Crystal; Case; Method; Remark; non-dissociative adsorption energy (negative if bound) [eV]
amorphous Al2O3 surface with an OH density of 7.2 nm⁻²; imidazole adsorbed, 1.11 nm² supercell; ωB97M-V//r2SCAN+rVV10; "not checked against measurements; one patch of a glass that a learned potential made; the slab has a lower form"; -1.59
amorphous TiO2 with 4.1 OH per nm²; "MoO2Cl2 adsorbed on a full inhibitor layer of 3-hexyne (bound by hexyne + H* → C6H11*; 2.7 per nm²), less one molecule per cell,, 1.46 nm² cell"; HSE06-D3(BJ)//r2SCAN+rVV10; "not checked against measurements; includes a rearrangement of the surface; one patch of a glass that a learned potential made"; -1.03
clean (100) surface of TiN; MoOF4 adsorbed, 1.16 nm² supercell; optB88-vdW//r2SCAN+rVV10; not checked against measurements; -4.47
amorphous HfO2 with 6.7 OH per nm²; methanesulfonic acid adsorbed, 1.19 nm² cell; HSE06-D3(BJ)//r2SCAN+rVV10; "not checked against measurements; one patch of a glass that a learned potential made"; -1.32